DFT results

compound  case  functional  remark  IR intensity per cell summed over both in-plane directions [km/mol]
α-cristobalite SiO2(101) slab bearing 4.9 single silanols (≡Si-OH) per square nanometer of surface  band of the umbrella of CH3 bonded to Si (3 modes per cell) at the reacting site before the step O-SiMe3* + SiH2Cl2 → O-SiH2Cl* + SiMe3Cl (earlier: SiMe3(NMe2) binds at O-H and loses NMe2 as HNMe2), slab model with a cell area of 1.6 nm²  DFT-PBEsol  not checked against measurements; rough, from few k-points  97